formula & space group & method & result \\
\hline
NbFe3Ni12 & P4/mmm & r²SCAN & states at the Fermi level per eV per atom of its element (Nb 4d) 0.35; states at the Fermi level per eV per atom of its element (Fe 3d) 0.29; states at the Fermi level per eV per atom of its element (Ni 3d) 0.56 \\
CuPd6Sb & No. 12 & r²SCAN & states at the Fermi level per eV per atom of its element (Pd 4d) 0.35; states at the Fermi level per eV per atom of its element (Cu 3d) 0.21; states at the Fermi level per eV per atom of its element (Sb 5s) 0.075; states at the Fermi level per eV per atom of its element (Sb 5p) 0.35 \\